First-principles data

1. 4H polytype of SiC containing 10^16.7 Sc dopant atoms/cm³ after growth at 2100 °C in a 10^−1 bar hydrogen ambient with anion share 1: r²SCAN (remark: hydrogen from H2 or its compound with the anion, whichever gives it the lower chemical potential) log10 p (cm^-3) 15.06, acceptor ionization energy 0.357 eV, dopant supersaturation -0.706 eV